Simulation summary

PtNi2Al3 (P-3m1), (10-10) face, 7.2 Å film by DFT-r2SCAN → work function 4.58 eV
VWMoRu (F-43m), (110) face, 8.7 Å film by DFT-r2SCAN → work function 4.80 eV
HfPtPd2, (100) film, about 10 Å thick ({110} on the underlying tetragonal axes), with Ag for the outermost Pd by DFT-PBEsol → work function 4.50 eV
MgZrPdCu (F-43m), (110) face, 6.8 Å film by mBEEF → work function 3.80 eV
Sc5Bi4Se, thin film exposing the (001) face, about 15 Å thick (on the ordered crystal's own axes), with As for the outermost Bi by DFT-HSE06 → work function 3.44 eV
AlSn4 (Ccce), (001) surface, 6.6 Å film by EV93 → work function 3.67 eV
AsP, Zn(As) defect in a sheet, 1 in 16 by DFT-r2SCAN (remark: doubtful: a missing or small moment may come from starting with too little spin, or none) → work function 5.63 eV
LaAu2GaSi (P4/nmm), (100) face, 10.8 Å film by r²SCAN+D3(BJ) → work function 4.09 eV
CsK2Au2 (Cmc21), (100) surface, 10.3 Å film by DFT-HSE06 → work function 2.12 eV
WReS3Se (Cm), 2D slab, 3 layers by HSE06+D3(BJ) (remark: doubtful) → work function 4.08 eV
HfWO4 (Cmmm), (100) face, 13.5 Å film by DFT-r2SCAN → work function 4.58 eV
Ba2AgO4 (I4/mmm), (001) face, 19.3 Å film by DFT-r2SCAN → work function 3.53 eV